Simulation summary

Pt2CuAl [P2/m], +2% uniaxial strain along [001], other dimensions held
functional: r²SCAN
remark: doubtful
E(ε) − E(0): 4.324 meV atom⁻¹

cubic Ga7Ti [Fm-3m], -0.5% biaxial strain in the (001) plane
functional: MACE-MPA-0 (machine-learned potential)
E(ε) − E(0): 0.273 meV atom⁻¹
half-trace of the in-plane stress tensor (compression negative): -0.517 GPa

orthorhombic In2AuNi2Cu [Cmmm], +1.5% uniaxial strain along [001]
functional: PET-OMAD-S (machine-learned potential)
E(ε) − E(0): 1.926 meV atom⁻¹
tension-positive uniaxial stress: 2.424 GPa

chalcopyrite CdGeAs2, -3.6% biaxial strain in the (100) plane
functional: r²SCAN
E(ε) − E(0): 19.40 meV atom⁻¹
half-trace of the in-plane stress tensor (compression negative): -3.482 GPa

BaSr2Ti3O9 [P4/mmm], +1% biaxial strain in the (100) plane, other dimensions held
functional: PET-OMAD-S (machine-learned potential)
E(ε) − E(0): 3.011 meV atom⁻¹
half-trace of the in-plane stress tensor (compression negative): 3.914 GPa

orthorhombic ordered Si0.5Ge0.25Sn0.25 [Pmm2], +1.5% biaxial strain in the (001) plane
functional: GGA-PBEsol
E(ε) − E(0): 3.825 meV atom⁻¹
half-trace of the in-plane stress tensor (compression negative): 1.732 GPa

K2NiF4-type Ca2GeO4 [I4/mmm], +0.5% uniaxial strain along [110]
functional: rigid-ion Morse (force field)
E(ε) − E(0): 0.219 meV atom⁻¹
tension-positive uniaxial stress: 1.188 GPa

orthorhombic AlCu5Ni6 [Immm], +2% uniaxial strain along [010]
functional: PET-OMat-S (machine-learned potential)
E(ε) − E(0): 0.940 meV atom⁻¹
tension-positive uniaxial stress: 1.425 GPa